According to PET-OMat-S (machine-learned potential), BiSeO (space group I4/mmm) has a Hill-averaged shear modulus GH of 15.87 GPa, a Young's modulus (Voigt–Reuss–Hill average) of 44.17 GPa, an elastic modulus C11 of 114.1 GPa, an elastic modulus C12 of 67.72 GPa, an elastic modulus C13 of 38.38 GPa and an elastic modulus C33 of 101.4 GPa.
At the r2SCAN level, Ag4Al (space group Immm) (at 5 GPa) shows a cell length a of 2.878 Å, a b-axis lattice constant of 3.884 Å, a lattice parameter c of 14.42 Å, a calculated density of 9.446 g/cc, an avg. NN distance rNN of 2.796 Å and a shortest Al–neighbor distance in the first coordination shell of 2.785 Å.
At the HSE06 level, CdInPSe (space group R3m) (-1.5% uniaxial strain along [0001]) shows a calculated energy gap of 1.33 eV.
At the HSE06 level, RhAg₂CuAl₄ intermetallic (space group P3m1) shows a calculated energy gap of 0.00 eV.
At the mTASK level, ZnAt2 (space group I-42d) shows an orientationally averaged effective hole mass (harmonic average) of 0.675 m_0.
At the PBEsol level, LiLa₂AuO₂Se₂ (space group P4̄m2) (+2.4% biaxial strain in the (001) plane) shows an average volume per atom of 19.0 Å^3/atom.
According to rev-vdW-DF2, GeSe2 (space group R-3m) (on the lattice of HfSe2) has a near-Fermi-level density of states (DOS, window half-width ≈ 0.2 eV) of 0.603 states/eV per atom and an average Fermi velocity of 2.796 10⁵ m/s.
At the G0W0+BSE level, YBiO₂I₂ (space group P4mm) shows an index of refraction n at a wavelength of 589 nm accounting for electron-hole attraction of 2.528.